Computed values

DD-RSH-CAM predicts that interstitial Hf in CaHfS3 (space group Pnma) (remark: further charges may be stable) has a transition level (3+/4+) above Ev of 1.76 eV, a transition level (3+/4+) below Ec of 0.82 eV, a triple donor level (2+/3+) above Ev of 1.95 eV, a triple donor level (2+/3+) below Ec of 0.63 eV, a double donor level (1+/2+) above Ev of 2.27 eV and a double donor level (1+/2+) below Ec of 0.30 eV.